DFT results

r²SCAN with spin–orbit coupling gives rhombohedral magnesium titanium vanadium oxide MgTi2VO6 [R3] a magnetic anisotropy energy of -0.017 meV per magnetic atom.
r²SCAN with spin–orbit coupling predicts that monoclinic intermetallic Ni7Pt3 [C2/m] has a magnetic anisotropy energy of 0.39 meV per magnetic atom.
r²SCAN with spin–orbit coupling gives orthorhombic intermetallic YMnCo [Imma] a magnetic anisotropy energy of 0.15 meV per magnetic atom and a magnetic anisotropy field of 2.6 T.
r²SCAN with spin–orbit coupling predicts that VCoPt2 [P4/mmm] has a magnetic anisotropy energy of -0.30 meV per magnetic atom.
r²SCAN with spin–orbit coupling predicts that HfNiRh4Zn2 [P4/mmm] has a magnetic anisotropy energy of -0.20 meV per magnetic atom.
r²SCAN with spin–orbit coupling gives NbFeIrAl [F-43m] a magnetic anisotropy energy of -1.0 meV per magnetic atom.
r²SCAN with spin–orbit coupling gives trigonal MgIrAsO6 [P-31c] a magnetic anisotropy energy of -2.8 meV per magnetic atom.
r²SCAN with spin–orbit coupling gives trigonal strontium calcium vanadium fluoride SrCaVF6 [P-31c] a magnetic anisotropy energy of 0.013 meV per magnetic atom.
r²SCAN with spin–orbit coupling gives rhombohedral magnesium cobalt silicide Mg2Co3Si [R-3m] a magnetic anisotropy energy of 0.27 meV per magnetic atom.
r²SCAN with spin–orbit coupling gives V8Ga3 [C2/m] a magnetic anisotropy energy of 0.012 meV per magnetic atom.
r²SCAN with spin–orbit coupling gives orthorhombic intermetallic Ta6MoFe5 [Cmmm] a magnetic anisotropy energy of 1.8 meV per magnetic atom.
r²SCAN with spin–orbit coupling predicts that tetragonal intermetallic TiV2Pt9 [P4/mmm] has a magnetic anisotropy energy of 0.29 meV per magnetic atom, a magnetic anisotropy field of 6.6 T, a magnetic hardness parameter of 4.05 and a bound on the energy product of 8 kJ/m³.